First-principles data

rhombohedral Sb2Se3 (R-3m), sheet, 1 layer
functional: PBE+D3(BJ)
calculated bandgap: 0.59 eV
lab value: bulk Sb2Se3 (Pnma): band gap 1.2 eV (300 K)

rhombohedral ordered HgS0.5Te0.5 (R3m), (11-20) surface, 8.8 Å film
functional: r2SCAN meta-GGA
calculated bandgap: 1.00 eV